Relaxed structures from a DFT study of a vacancy of C next to interstitial H in SiC (P63mc)

They can include metastable forms and reference structures, such as a clean host or a free molecule. Learned potentials proposed many of the starting structures, and made any amorphous part.

A periodic cell (C79HSi80, charge -1), relaxed in HSE06:
160
Lattice="-6.1558 10.6622 0 7.6948 -2.6655 -10.0772 -12.3116 -5.3311 0" pbc="T T T"
Si 0.02 -5.37 -10.076
Si -3.068 -5.332 -10.074
Si -4.612 -2.655 -10.072
Si -1.537 -2.667 -10.073
Si -6.154 0.01 -10.072
Si 3.074 -0.004 -10.076
Si -7.686 2.661 -10.074
Si 1.539 2.667 -10.076
Si 4.617 2.665 -10.076
Si -3.068 5.32 -10.076
H -5.222 2.314 -8.69
C -6.153 -5.326 -8.19
C -3.064 -5.33 -8.186
C -7.705 -2.678 -8.189
C -1.537 -2.663 -8.185
C 1.535 -2.683 -8.191
C 4.612 -2.665 -8.189
C -4.612 -2.647 -8.185
C -9.243 -0.007 -8.189
C -6.192 -0.02 -8.181
C -0.013 0.007 -8.189
C 3.066 -0.01 -8.188
C -3.147 0.116 -8.192
C -10.789 2.669 -8.192
C -7.751 2.65 -8.185
C -1.508 2.698 -8.188
C 1.542 2.664 -8.187
C -6.094 5.211 -8.19
C -3.049 5.326 -8.185
C 0.02 5.346 -8.192
Si -4.611 -6.218 -7.564
Si -3.077 -3.55 -7.562
Si 0.021 -3.609 -7.561
Si -6.154 -3.546 -7.563
Si -7.708 -0.898 -7.557
Si 1.522 -0.901 -7.561
Si 4.614 -0.889 -7.563
Si -4.64 -0.849 -7.558
Si -1.573 -0.841 -7.561
Si -9.257 1.771 -7.558
Si -0.006 1.786 -7.558
Si 3.073 1.768 -7.56
Si -3.163 2.007 -7.558
Si -7.68 4.407 -7.559
Si 1.541 4.441 -7.558
Si -1.507 4.463 -7.563
Si -3.08 7.091 -7.561
Si -0.004 7.116 -7.561
Si -6.21 1.77 -7.5
Si -4.483 4.241 -7.522
C -7.698 -6.221 -5.671
C -9.239 -3.56 -5.664
C -6.157 -3.551 -5.671
C -3.081 -3.554 -5.669
C -10.775 -0.89 -5.66
C -7.706 -0.896 -5.661
C -4.626 -0.875 -5.664
C -1.55 -0.881 -5.668
C 1.529 -0.896 -5.668
C -12.315 1.779 -5.665
C -9.246 1.771 -5.662
C -0.004 1.779 -5.661
C -10.771 4.442 -5.671
C -7.691 4.43 -5.664
C -1.531 4.449 -5.661
C -6.159 7.096 -5.668
C -3.082 7.102 -5.667
C -6.196 1.756 -5.597
C -3.078 1.797 -5.645
C -4.604 4.439 -5.627
Si -6.155 -5.33 -5.052
Si -4.619 -2.655 -5.052
Si -1.542 -2.665 -5.053
Si -9.227 5.327 -5.051
Si -7.699 -2.668 -5.044
Si -12.31 0.003 -5.035
Si -9.237 -0.002 -5.035
Si -6.174 -0.008 -5.018
Si -3.086 0.019 -5.049
Si -0.008 0.002 -5.044
Si 3.07 -0.007 -5.048
Si -10.775 2.665 -5.044
Si -7.712 2.655 -5.018
Si -4.632 2.658 -5.023
Si -1.544 2.672 -5.034
Si 1.536 2.665 -5.038
Si -6.148 5.318 -5.043
Si -3.075 5.327 -5.03
Si -4.621 7.988 -5.045
Si -1.547 7.993 -5.049
C -9.241 -5.338 -3.165
C -7.694 -2.667 -3.159
C -4.617 -2.658 -3.169
C -3.081 0.004 -3.152
C -0.003 0.001 -3.154
C -13.859 2.662 -3.166
C -10.77 2.666 -3.161
C -12.309 5.331 -3.171
C -9.227 5.329 -3.168
C -7.695 7.998 -3.16
C -4.62 7.992 -3.154
C -10.771 -2.665 -3.147
C -12.308 0.005 -3.144
C -9.234 -0.002 -3.143
C -6.159 -0.011 -3.131
C -7.706 2.668 -3.131
C -4.623 2.661 -3.13
C -1.535 2.672 -3.142
C -6.157 5.327 -3.149
C -3.072 5.331 -3.14
Si -10.772 -4.444 -2.52
Si -7.7 -4.446 -2.541
Si -12.308 -1.773 -2.513
Si -9.227 -1.78 -2.512
Si -6.154 -1.786 -2.515
Si -3.079 -1.775 -2.526
Si -13.849 0.891 -2.513
Si -10.77 0.895 -2.512
Si -7.696 0.887 -2.511
Si -4.62 0.884 -2.512
Si -1.542 0.892 -2.521
Si -12.315 3.547 -2.547
Si -15.391 3.552 -2.525
Si -9.24 3.561 -2.515
Si -6.161 3.553 -2.511
Si -3.08 3.552 -2.513
Si -10.76 6.227 -2.55
Si -7.694 6.22 -2.525
Si -4.617 6.216 -2.519
Si -6.157 8.885 -2.525
C -12.317 3.534 -0.68
C -13.857 6.213 -0.668
C -10.739 6.236 -0.683
C -10.77 -4.444 -0.626
C -12.304 -1.771 -0.618
C -9.218 -1.783 -0.613
C -6.149 -1.79 -0.621
C -13.85 0.892 -0.619
C -10.766 0.9 -0.613
C -7.694 0.888 -0.617
C -4.619 0.883 -0.618
C -1.539 0.891 -0.626
C -15.392 3.552 -0.629
C -9.239 3.565 -0.621
C -6.16 3.555 -0.617
C -3.079 3.552 -0.619
C -7.687 6.224 -0.629
C -4.616 6.219 -0.624
C -9.229 8.888 -0.628
C -6.153 8.888 -0.63
Si -12.278 5.326 -0.063
Si -13.847 -2.662 -0.001
Si -6.157 -0.012 -0.001
Si -3.077 -0.001 0
Si 0.001 0.002 -0.002
Si -10.792 2.697 -0.001
Si -7.704 2.67 0
Si -9.232 5.346 -0.001
Si -7.69 8 -0.005
Si -4.616 7.996 -0.001

A periodic cell (C79HSi80, charge +1), relaxed in HSE06:
160
Lattice="-6.1558 10.6622 0 7.6948 -2.6655 -10.0772 -12.3116 -5.3311 0" pbc="T T T"
Si -0.003 -5.332 -10.076
Si 1.547 -2.669 -10.074
Si -3.071 -0.002 -10.068
Si 0.023 -0.013 -10.052
Si 3.089 -0.007 -10.075
Si -1.52 2.655 -10.059
Si 1.563 2.652 -10.052
Si 0.008 5.326 -10.065
C -6.168 -5.327 -8.208
C -3.088 -5.323 -8.196
C -7.696 -2.662 -8.191
C -4.626 -2.651 -8.209
C -1.532 -2.661 -8.202
C 1.541 -2.671 -8.186
C 4.62 -2.671 -8.19
C -9.235 0.003 -8.188
C -6.159 0.009 -8.193
C -3.077 0.001 -8.183
C 0.007 -0.005 -8.172
C 3.078 -0.003 -8.188
C -10.774 2.657 -8.205
C -7.698 2.676 -8.181
C -4.611 2.669 -8.199
C -1.542 2.667 -8.179
C 1.546 2.66 -8.173
C -6.162 5.33 -8.181
C -3.078 5.321 -8.197
C 0.001 5.331 -8.179
Si -4.643 -6.228 -7.612
Si 0 -3.554 -7.558
Si -6.16 -3.549 -7.575
Si -3.084 -3.525 -7.611
Si -7.696 -0.885 -7.561
Si -4.622 -0.877 -7.566
Si -1.538 -0.89 -7.553
Si 1.543 -0.894 -7.55
Si 4.61 -0.892 -7.567
Si -9.236 1.778 -7.559
Si -6.156 1.785 -7.561
Si -3.077 1.777 -7.553
Si 3.082 1.773 -7.553
Si -4.618 4.441 -7.557
Si -1.537 4.442 -7.551
Si 1.541 4.442 -7.552
Si -7.708 4.452 -7.561
Si -3.076 7.103 -7.561
Si 0.002 7.107 -7.554
Si 0.003 1.774 -7.55
C -7.711 -6.222 -5.673
C -9.235 -3.556 -5.66
C -6.164 -3.547 -5.676
C -3.097 -3.502 -5.722
C -10.772 -0.887 -5.659
C -7.698 -0.881 -5.665
C -4.627 -0.869 -5.672
C -1.543 -0.902 -5.655
C 1.536 -0.896 -5.659
C -12.303 1.786 -5.655
C -9.235 1.786 -5.662
C -6.163 1.797 -5.664
C -3.077 1.776 -5.661
C -0.002 1.771 -5.658
C -10.825 4.435 -5.723
C -4.627 4.442 -5.661
C -1.538 4.445 -5.658
C -6.16 7.103 -5.661
C -3.076 7.103 -5.665
C -7.744 4.474 -5.614
Si -9.337 5.392 -5.261
Si -6.19 -5.324 -5.071
Si -4.639 -2.637 -5.07
Si -7.704 -2.658 -5.046
Si -1.544 -2.683 -5.04
Si -12.307 0.007 -5.037
Si -9.236 0.006 -5.04
Si -6.164 0.014 -5.044
Si -3.078 -0.002 -5.04
Si -0.004 -0.01 -5.038
Si 3.068 -0.002 -5.042
Si -10.762 2.681 -5.04
Si -7.705 2.672 -5.026
Si -4.613 2.664 -5.037
Si -1.536 2.666 -5.037
Si 1.537 2.664 -5.04
Si -6.16 5.337 -5.024
Si -3.078 5.33 -5.037
Si -4.615 7.991 -5.039
Si -1.538 7.997 -5.041
H -9.914 5.722 -3.79
C -9.246 -5.336 -3.153
C -10.775 -2.671 -3.151
C -7.703 -2.659 -3.154
C -4.63 -2.638 -3.172
C -9.226 0.013 -3.15
C -6.15 0.004 -3.153
C -3.068 -0.021 -3.151
C -13.839 2.673 -3.152
C -1.525 2.665 -3.15
C -12.347 5.333 -3.173
C -3.063 5.328 -3.15
C -12.289 0.029 -3.15
C -0.013 -0.035 -3.15
C -4.588 2.647 -3.15
C -7.653 2.657 -3.142
C -10.706 2.766 -3.147
C -6.12 5.298 -3.14
C -7.742 7.886 -3.147
C -4.616 7.981 -3.15
Si -10.919 6.303 -2.55
Si -10.786 -4.455 -2.522
Si -7.731 -4.431 -2.519
Si -12.301 -1.765 -2.524
Si -9.242 -1.77 -2.522
Si -6.178 -1.758 -2.518
Si -3.072 -1.798 -2.516
Si -13.84 0.895 -2.523
Si -10.742 0.933 -2.52
Si -7.684 0.887 -2.512
Si -4.602 0.875 -2.517
Si -1.535 0.88 -2.523
Si -6.111 3.528 -2.511
Si -15.39 3.551 -2.518
Si -12.299 3.564 -2.517
Si -3.061 3.55 -2.521
Si -4.598 6.21 -2.51
Si -6.172 8.834 -2.519
Si -9.096 3.616 -2.434
Si -7.672 6.069 -2.434
C -10.748 6.204 -0.679
C -10.774 -4.445 -0.628
C -12.309 -1.771 -0.631
C -9.232 -1.775 -0.628
C -6.153 -1.784 -0.625
C -13.85 0.894 -0.631
C -10.764 0.899 -0.63
C -7.682 0.885 -0.622
C -4.609 0.88 -0.623
C -1.536 0.885 -0.63
C -9.211 3.54 -0.572
C -6.143 3.546 -0.616
C -15.39 3.557 -0.623
C -12.304 3.553 -0.627
C -3.075 3.554 -0.629
C -13.849 6.22 -0.627
C -7.671 6.206 -0.571
C -4.609 6.216 -0.619
C -9.225 8.875 -0.626
C -6.158 8.871 -0.629
Si -10.774 -2.664 -0.015
Si -15.383 -0.001 -0.003
Si -12.311 0.009 -0.019
Si -9.225 0.005 -0.01
Si -3.071 -0.005 -0.002
Si -0.001 -0.01 -0.015
Si -13.851 2.668 -0.004
Si -1.539 2.667 -0.017
Si -15.393 5.333 0
Si -12.311 5.321 -0.011
Si -10.762 7.998 -0.01
Si -4.615 7.992 0.001

A periodic cell (C79HSi80, charge +2, net moment 1 μB), relaxed in HSE06:
160
Lattice="-6.1558 10.6622 0 7.6948 -2.6655 -10.0772 -12.3116 -5.3311 0" pbc="T T T"
Si -6.154 -5.313 -10.073
Si -0.017 -5.342 -10.074
Si 1.531 -2.66 -10.067
Si -9.218 -0.01 -10.07
Si 3.081 0.02 -10.071
Si -10.764 2.67 -10.064
Si -7.699 2.664 -10.075
Si -4.636 2.656 -10.074
Si -1.538 2.655 -10.067
Si 1.557 2.658 -10.071
Si 4.618 -2.478 -9.967
Si -3.242 5.236 -9.969
Si 0.162 5.238 -9.967
C -6.156 -5.335 -8.19
C -3.077 -5.333 -8.192
C -7.697 -2.665 -8.192
C -4.617 -2.667 -8.194
C -1.537 -2.666 -8.194
C 1.541 -2.665 -8.188
C 4.617 -2.668 -8.151
C -9.235 0 -8.187
C -6.157 0.001 -8.193
C -3.077 0.002 -8.194
C 0.002 0.001 -8.192
C 3.078 -0.002 -8.188
C -10.773 2.665 -8.185
C -7.695 2.666 -8.189
C -4.617 2.668 -8.191
C -1.537 2.667 -8.188
C 1.537 2.666 -8.187
C -6.154 5.33 -8.191
C -3.075 5.332 -8.152
C -0.001 5.332 -8.15
Si -4.613 -6.216 -7.553
Si -6.157 -3.551 -7.565
Si -3.078 -3.555 -7.568
Si -0.002 -3.555 -7.562
Si -7.689 -0.889 -7.556
Si -4.618 -0.888 -7.569
Si -1.538 -0.889 -7.567
Si 1.535 -0.886 -7.553
Si -9.228 1.778 -7.551
Si -6.159 1.773 -7.557
Si -3.08 1.775 -7.562
Si 0.001 1.772 -7.553
Si 3.081 1.779 -7.553
Si -7.699 4.441 -7.556
Si 4.618 -0.86 -7.531
Si -4.642 4.428 -7.533
Si -1.538 4.424 -7.531
Si 1.565 4.429 -7.53
Si -3.093 7.117 -7.531
Si 0.017 7.117 -7.53
C -7.695 -6.218 -5.651
C -9.235 -3.555 -5.662
C -6.164 -3.559 -5.676
C -3.078 -3.556 -5.675
C -10.77 -0.89 -5.65
C -7.694 -0.889 -5.664
C -4.619 -0.888 -5.676
C -1.537 -0.888 -5.675
C 1.539 -0.889 -5.662
C -12.31 1.778 -5.652
C -9.233 1.777 -5.661
C -6.156 1.777 -5.663
C -3.078 1.786 -5.674
C 0 1.777 -5.661
C -10.773 4.442 -5.662
C -7.695 4.443 -5.663
C -4.619 4.441 -5.652
C -1.538 4.443 -5.653
C -6.148 7.103 -5.673
C -3.077 7.108 -5.653
Si -4.627 -2.671 -5.082
Si -1.53 -2.671 -5.08
Si -3.078 0.01 -5.08
Si -6.153 -5.329 -5.039
Si -7.696 -2.665 -5.044
Si -12.309 0 -5.029
Si -9.229 0.002 -5.034
Si -6.156 0 -5.047
Si 0 0 -5.045
Si 3.074 0.003 -5.034
Si -13.85 2.667 -5.029
Si -10.768 2.667 -5.033
Si -7.694 2.665 -5.04
Si -4.619 2.662 -5.039
Si -1.538 2.663 -5.037
Si 1.539 2.661 -5.033
Si -9.233 5.331 -5.046
Si -6.16 5.331 -5.039
Si -3.079 5.33 -5.03
Si -4.619 7.998 -5.037
C -7.693 -2.666 -3.151
C -4.633 -2.675 -3.189
C -6.154 -0.001 -3.151
C -3.078 0.017 -3.187
C -7.694 2.666 -3.15
C -7.68 7.988 -3.186
C -9.235 -5.331 -3.148
C -10.772 -2.668 -3.147
C -12.311 -0.001 -3.146
C -9.232 0 -3.148
C -0.002 -0.002 -3.149
C -13.851 2.666 -3.146
C -10.771 2.666 -3.147
C -4.616 2.664 -3.148
C -1.54 2.663 -3.148
C -12.31 5.333 -3.149
C -9.233 5.333 -3.15
C -6.157 5.332 -3.148
C -3.078 5.331 -3.146
C -4.62 7.997 -3.148
Si -3.08 -1.778 -2.723
Si -10.772 -4.442 -2.52
Si -7.696 -4.443 -2.525
Si -12.31 -1.778 -2.522
Si -9.233 -1.777 -2.524
Si -6.155 -1.778 -2.542
Si -13.849 0.889 -2.518
Si -10.771 0.888 -2.519
Si -7.695 0.889 -2.522
Si -4.616 0.887 -2.54
Si -1.54 0.886 -2.539
Si -15.39 3.555 -2.521
Si -12.31 3.554 -2.522
Si -9.233 3.552 -2.522
Si -6.158 3.553 -2.526
Si -3.077 3.555 -2.522
Si -10.772 6.221 -2.541
Si -7.696 6.221 -2.539
Si -4.616 6.219 -2.522
Si -6.158 8.885 -2.538
H -3.086 -1.779 -1.174
C -10.777 -4.446 -0.624
C -12.31 -1.783 -0.627
C -9.229 -1.776 -0.628
C -6.133 -1.769 -0.633
C -13.85 0.89 -0.625
C -10.771 0.888 -0.626
C -7.689 0.887 -0.626
C -4.612 0.867 -0.632
C -1.543 0.864 -0.632
C -15.395 3.556 -0.626
C -12.309 3.558 -0.627
C -9.232 3.558 -0.626
C -6.158 3.552 -0.628
C -3.077 3.553 -0.626
C -13.851 6.22 -0.627
C -10.755 6.235 -0.633
C -7.711 6.234 -0.632
C -4.619 6.22 -0.626
C -6.178 8.893 -0.631
Si -10.771 -2.668 0
Si -15.385 0.004 0
Si -12.311 0.001 -0.003
Si -9.234 0.001 -0.003
Si -13.852 2.665 -0.001
Si -10.772 2.663 -0.003
Si -7.697 2.664 0

A periodic cell (C79HSi80, charge +3), relaxed in HSE06:
160
Lattice="-6.1558 10.6622 0 7.6948 -2.6655 -10.0772 -12.3116 -5.3311 0" pbc="T T T"
Si -6.153 -5.303 -10.056
Si -3.079 -5.305 -10.056
Si 0.002 -5.332 -10.072
Si -7.69 -2.659 -10.074
Si -4.616 -2.654 -10.072
Si 4.593 -2.684 -10.057
Si -9.218 -0.006 -10.063
Si -6.147 -0.003 -10.072
Si -7.67 2.648 -10.055
Si -10.772 2.661 -10.07
Si -4.613 2.661 -10.075
Si -3.086 5.324 -10.073
Si -0.016 5.323 -10.064
C -6.155 -5.331 -8.184
C -3.078 -5.333 -8.184
C -7.694 -2.665 -8.189
C -4.617 -2.666 -8.186
C -1.541 -2.675 -8.193
C 1.541 -2.674 -8.193
C 4.618 -2.666 -8.183
C -9.234 0.002 -8.186
C -6.157 0 -8.187
C -3.086 0.002 -8.193
C 0 -0.001 -8.167
C 3.086 0.002 -8.193
C -10.773 2.668 -8.199
C -7.695 2.666 -8.184
C -4.619 2.666 -8.189
C -1.545 2.671 -8.193
C 1.545 2.671 -8.193
C -6.156 5.329 -8.188
C -3.079 5.33 -8.187
C 0.001 5.332 -8.185
Si -4.616 -6.219 -7.553
Si -3.084 -3.556 -7.556
Si -0.001 -3.561 -7.564
Si -6.155 -3.55 -7.555
Si -7.693 -0.888 -7.556
Si -4.624 -0.89 -7.559
Si -1.569 -0.906 -7.608
Si 1.567 -0.907 -7.607
Si 4.622 -0.89 -7.556
Si -9.232 1.777 -7.555
Si -6.154 1.775 -7.554
Si -3.085 1.78 -7.567
Si -0.001 1.809 -7.609
Si 3.084 1.781 -7.566
Si -7.692 4.442 -7.553
Si -4.618 4.441 -7.558
Si -1.542 4.447 -7.559
Si 1.541 4.448 -7.558
Si -3.076 7.101 -7.557
Si 0.001 7.107 -7.554
C -7.696 -6.22 -5.662
C -9.23 -3.553 -5.668
C -6.153 -3.554 -5.662
C -3.076 -3.553 -5.661
C -10.774 -0.893 -5.662
C -7.695 -0.889 -5.663
C -4.615 -0.888 -5.661
C -1.557 -0.899 -5.669
C 1.557 -0.899 -5.669
C -12.312 1.776 -5.662
C -9.237 1.777 -5.664
C -6.158 1.777 -5.662
C -3.082 1.779 -5.667
C 0 1.795 -5.666
C -10.773 4.441 -5.664
C -7.696 4.442 -5.662
C -4.617 4.443 -5.663
C -1.538 4.44 -5.662
C -6.156 7.106 -5.666
C -3.078 7.109 -5.662
Si 0 -0.004 -5.494
Si -9.217 -5.318 -5.058
Si -10.752 -2.661 -5.058
Si -1.536 -2.686 -5.051
Si -3.095 0.014 -5.059
Si -1.56 2.67 -5.059
Si -4.62 7.976 -5.051
Si -6.151 -5.331 -5.044
Si -7.685 -2.661 -5.044
Si -4.616 -2.666 -5.04
Si -9.232 0.002 -5.045
Si -6.159 0.002 -5.044
Si -10.772 2.665 -5.038
Si -7.698 2.665 -5.041
Si -4.627 2.67 -5.045
Si -9.234 5.327 -5.041
Si -6.158 5.323 -5.043
Si -3.08 5.33 -5.046
Si 0.001 5.332 -5.04
Si -1.537 7.995 -5.039
C -9.238 -5.344 -3.162
C -10.79 -2.675 -3.162
C -7.694 -2.668 -3.151
C -4.615 -2.665 -3.15
C -9.238 0 -3.154
C -6.159 -0.005 -3.153
C -3.074 -0.012 -3.162
C -13.851 2.666 -3.15
C -7.698 2.665 -3.151
C -4.618 2.666 -3.15
C -1.522 2.658 -3.161
C -12.309 5.326 -3.154
C -9.235 5.334 -3.152
C -6.156 5.334 -3.151
C -3.073 5.336 -3.155
C -7.697 8.014 -3.158
C -4.614 8.013 -3.159
C -12.311 -0.006 -3.15
C -10.774 2.665 -3.15
H -0.002 -0.233 -2.946
Si -7.657 -4.433 -2.51
Si -12.311 -1.762 -2.499
Si -9.205 -1.756 -2.511
Si -6.151 -1.778 -2.516
Si -3.09 -1.789 -2.503
Si -13.845 0.891 -2.514
Si -10.774 0.892 -2.517
Si -7.697 0.892 -2.518
Si -4.654 0.899 -2.511
Si -15.375 3.541 -2.503
Si -12.308 3.551 -2.517
Si -9.235 3.552 -2.519
Si -6.166 3.554 -2.519
Si -3.106 3.576 -2.51
Si -10.771 6.219 -2.517
Si -7.699 6.203 -2.515
Si -4.618 6.205 -2.514
Si -6.156 8.748 -2.461
Si -10.533 -4.315 -2.417
Si -1.778 1.017 -2.418
C -10.768 -4.442 -0.618
C -12.311 -1.775 -0.618
C -9.234 -1.779 -0.625
C -6.158 -1.78 -0.625
C -13.849 0.889 -0.624
C -10.773 0.889 -0.625
C -7.695 0.889 -0.622
C -4.618 0.887 -0.624
C -1.544 0.89 -0.619
C -15.387 3.552 -0.62
C -12.313 3.555 -0.625
C -9.233 3.555 -0.622
C -6.156 3.555 -0.622
C -3.076 3.556 -0.625
C -13.851 6.218 -0.624
C -10.775 6.22 -0.626
C -7.695 6.223 -0.626
C -4.615 6.223 -0.626
C -9.236 8.883 -0.619
C -6.156 8.887 -0.621
Si -9.236 0.002 -0.007
Si -6.161 -0.007 -0.006
Si -10.776 2.667 -0.009
Si -7.697 2.666 -0.011
Si -4.617 2.668 -0.004
Si -9.239 5.332 -0.009
Si -6.154 5.334 -0.006

A periodic cell (C79HSi80, charge +3), relaxed in HSE06:
160
Lattice="-6.1558 10.6622 0 7.6948 -2.6655 -10.0772 -12.3116 -5.3311 0" pbc="T T T"
Si -6.148 -5.293 -10.072
Si 1.519 -2.66 -10.066
Si -9.196 -0.014 -10.071
Si 3.074 0.037 -10.071
Si -1.545 2.645 -10.066
Si 1.569 2.643 -10.071
Si -10.755 2.675 -10.062
Si 4.61 -2.384 -9.975
Si 0.242 5.183 -9.974
Si -3.206 5.257 -10.026
C -6.154 -5.331 -8.191
C -3.076 -5.332 -8.194
C -7.694 -2.665 -8.192
C -4.616 -2.666 -8.194
C -1.538 -2.666 -8.193
C 1.538 -2.663 -8.19
C 4.617 -2.677 -8.185
C -9.232 0.001 -8.191
C -6.155 0.002 -8.195
C -3.077 0 -8.193
C 0.001 0 -8.193
C 3.077 0.001 -8.191
C -10.769 2.667 -8.19
C -7.693 2.666 -8.193
C -4.614 2.667 -8.193
C -1.537 2.663 -8.19
C 1.54 2.664 -8.191
C -6.153 5.332 -8.193
C -3.065 5.338 -8.192
C -0.01 5.336 -8.185
Si -4.609 -6.214 -7.556
Si -3.078 -3.556 -7.572
Si -0.005 -3.554 -7.564
Si -6.154 -3.547 -7.564
Si -7.686 -0.889 -7.557
Si -4.618 -0.887 -7.573
Si -1.538 -0.888 -7.571
Si 1.534 -0.884 -7.555
Si -9.224 1.779 -7.554
Si -6.157 1.776 -7.56
Si -3.081 1.772 -7.564
Si 0.001 1.77 -7.555
Si 3.084 1.781 -7.552
Si -7.696 4.441 -7.56
Si -4.633 4.433 -7.551
Si 4.618 -0.854 -7.537
Si -1.543 4.423 -7.548
Si 1.571 4.426 -7.536
Si -3.097 7.114 -7.548
Si 0.022 7.12 -7.548
C -7.695 -6.221 -5.661
C -9.233 -3.554 -5.664
C -6.162 -3.558 -5.667
C -3.078 -3.557 -5.671
C -10.773 -0.888 -5.661
C -7.695 -0.888 -5.666
C -4.619 -0.888 -5.671
C -1.537 -0.888 -5.67
C 1.54 -0.888 -5.665
C -12.312 1.776 -5.67
C -9.233 1.777 -5.666
C -6.155 1.778 -5.667
C -3.077 1.783 -5.666
C 0.001 1.777 -5.665
C -10.772 4.442 -5.666
C -7.693 4.443 -5.667
C -4.613 4.445 -5.666
C -1.538 4.443 -5.668
C -6.15 7.106 -5.665
C -3.077 7.108 -5.668
Si -4.627 -2.671 -5.093
Si -1.533 -2.671 -5.093
Si -3.079 0.008 -5.093
Si -6.152 -5.335 -5.041
Si -7.699 -2.662 -5.043
Si -9.23 0.004 -5.039
Si -6.162 0.005 -5.05
Si 0.005 0.003 -5.047
Si 3.076 0.003 -5.039
Si -10.769 2.665 -5.041
Si -7.695 2.665 -5.044
Si -4.621 2.667 -5.046
Si -1.534 2.666 -5.043
Si 1.54 2.663 -5.039
Si -9.232 5.324 -5.049
Si -6.156 5.327 -5.046
Si -3.076 5.331 -5.04
Si 0 5.332 -5.038
Si -4.613 8 -5.043
Si -1.538 7.994 -5.038
C -9.232 -5.331 -3.153
C -10.772 -2.666 -3.153
C -7.693 -2.665 -3.153
C -4.629 -2.673 -3.151
C -12.313 -0.001 -3.155
C -9.234 0 -3.154
C -6.157 0.002 -3.153
C 0.001 0 -3.15
C -13.851 2.665 -3.155
C -10.774 2.664 -3.155
C -7.695 2.665 -3.154
C -4.615 2.666 -3.154
C -1.54 2.664 -3.153
C -12.311 5.332 -3.153
C -9.233 5.328 -3.153
C -6.155 5.332 -3.154
C -3.077 5.331 -3.154
C -4.618 7.996 -3.153
C -3.08 0.008 -3.144
C -7.689 7.991 -3.144
Si -3.085 -1.781 -2.853
Si -10.765 -4.438 -2.523
Si -7.695 -4.442 -2.525
Si -12.307 -1.775 -2.528
Si -9.235 -1.775 -2.526
Si -6.173 -1.766 -2.534
Si -13.848 0.889 -2.524
Si -10.773 0.887 -2.524
Si -7.703 0.891 -2.525
Si -4.635 0.898 -2.539
Si -1.524 0.897 -2.539
Si -9.236 3.545 -2.526
Si -15.385 3.556 -2.527
Si -12.311 3.551 -2.526
Si -6.16 3.551 -2.532
Si -3.077 3.558 -2.528
Si -10.771 6.198 -2.534
Si -7.695 6.198 -2.539
Si -4.613 6.218 -2.527
Si -6.141 8.893 -2.538
C -10.775 -4.445 -0.628
C -12.307 -1.779 -0.632
C -9.23 -1.776 -0.63
C -6.145 -1.767 -0.636
C -13.848 0.89 -0.63
C -10.772 0.888 -0.63
C -7.694 0.888 -0.629
C -4.626 0.883 -0.637
C -1.536 0.872 -0.637
C -6.162 3.55 -0.634
C -15.389 3.558 -0.632
C -12.309 3.556 -0.631
C -9.234 3.554 -0.63
C -3.078 3.556 -0.629
C -13.849 6.221 -0.629
C -10.758 6.224 -0.636
C -7.705 6.214 -0.637
C -4.616 6.218 -0.629
C -6.168 8.895 -0.637
H -9.444 8.766 -0.508
Si -10.768 -2.666 -0.003
Si -7.713 -2.674 0.001
Si -15.379 0.006 -0.002
Si -12.309 0.005 -0.006
Si -9.237 0 -0.005
Si -13.847 2.665 -0.004
Si -10.774 2.661 -0.006
Si -7.702 2.661 -0.001
Si -15.389 5.332 -0.001
Si -12.329 5.319 0
